Computed values

At the DFT-PBEsol level, the (0001) face of lonsdaleite-type Sn (hydrogen-terminated film, 18.9 Å thick) shows a slab thickness between the outermost non-H nuclei of 15.95 Å and a shortest distance between non-H atoms of 2.804 Å.
At the DFT-PBEsol level, the (11-20) face of ordered Sn0.25Si0.25Ge0.5 (space group P3m1, No. 156) (hydrogen-terminated film, 8.2 Å thick) shows a slab thickness between the outermost non-H nuclei of 6.302 Å and a shortest distance between non-H atoms of 2.406 Å.
According to DFT-PBE, the (11-20) face of ordered Sn0.25Si0.75 (space group R3m, No. 160) (hydrogen-terminated film, 4.1 Å thick) has a slab thickness between the outermost non-H nuclei of 2.142 Å and a shortest distance between non-H atoms of 2.353 Å.
According to DFT-PBE, the (001) face of ordered Ge0.8Si0.2 (space group C2/m, No. 12) (hydrogen-terminated film, 11.0 Å thick) has a slab thickness between the outermost non-H nuclei of 10.24 Å and a shortest distance between non-H atoms of 2.408 Å.
At the DFT-PBEsol level, the (11-20) face of Ge2 Sn1 (space group P3m1, No. 156) (hydrogen-terminated film, 4.2 Å thick) shows a slab thickness between the outermost non-H nuclei of 2.208 Å and a shortest distance between non-H atoms of 2.429 Å.
At the DFT-PBE level, the (11-20) face of ordered Si0.25Ge0.75 (space group P3m1, No. 156) (hydrogen-terminated film, 6.0 Å thick) shows a slab thickness between the outermost non-H nuclei of 3.979 Å and a shortest distance between non-H atoms of 2.413 Å.
At the DFT-r2SCAN level, the (001) face of ordered Ge0.4Si0.6 (space group C2/m, No. 12) (hydrogen-terminated film, 5.4 Å thick) shows a slab thickness between the outermost non-H nuclei of 4.997 Å and a shortest distance between non-H atoms of 2.347 Å.
At the DFT-r2SCAN level, the (100) face of ordered Ge0.25Si0.75 (space group Pmn2_1, No. 31) (hydrogen-terminated film, 5.9 Å thick) shows a slab thickness between the outermost non-H nuclei of 3.850 Å and a shortest distance between non-H atoms of 2.340 Å.
At the DFT-PBE level, the (10-10) face of ordered Si0.5Ge0.5 (space group R-3m, No. 166) (hydrogen-terminated film, 3.4 Å thick) shows a slab thickness between the outermost non-H nuclei of 2.290 Å and a shortest distance between non-H atoms of 2.348 Å.
According to DFT-PBE, the (010) face of ordered Sn0.5Ge0.5 (space group Imm2, No. 44) (hydrogen-terminated film, 19.7 Å thick) has a slab thickness between the outermost non-H nuclei of 17.55 Å and a shortest distance between non-H atoms of 2.482 Å.
At the DFT-PBEsol level, the (001) face of Ge (space group P4_32_12, No. 96) (hydrogen-terminated film, 10.5 Å thick) shows a slab thickness between the outermost non-H nuclei of 8.991 Å and a shortest distance between non-H atoms of 2.421 Å.
At the DFT-PBE level, the (110) face of beta-SiC (hydrogen-terminated film, 6.2 Å thick) shows a slab thickness between the outermost non-H nuclei of 4.617 Å and a shortest distance between non-H atoms of 1.875 Å.